r2SCAN predicts that a neutral aluminum monovacancy (V(Al)) (next to 3 P and 1 Sb) in Al2Ga4P3Sb3 (P3m1) (36-atom supercell, referenced to the pure elements) (remark: doubtful) has a defect formation energy of 3.46 eV.

PBEsol gives a neutral U vacancy in U2AsN2 (P-3m1) (30-atom cell, from the pure elements) a defect formation energy of 4.83 eV.